First-principles data

B3LYP-D4/C-PCM run on third transition state in the aqueous cleavage of the Sn-O bond of Sn(OH)3-OSi(OH)3 (a cluster model of a silicate of Sn) by HCl, 3 further explicit waters, etchant at 1 mol/L, its parts already together, a path on which the metal first binds the new group; at this point: Sn-O breaks finished: Sn–O_LG distance (LG: leaving group) = 3.160 angstrom, imaginary frequency magnitude = 54 cm⁻¹